Simulation summary

## orthorhombic MgTa (No. 51)
DFT-r2SCAN results
magnetic moment per atom: 0.00 μB/atom

## orthorhombic ZrSnO3 (No. 29)
r²SCAN+rVV10 results
magnetic moment per atom: 0.00 μB/atom

## tetragonal Mn3Fe4Pd (No. 99)
DFT-r2SCAN results
formation enthalpy: -0.01 eV per atom

## V4SiO10 (P42/m)
r²SCAN+U results
magnetic moment per atom: 0.00 μB/atom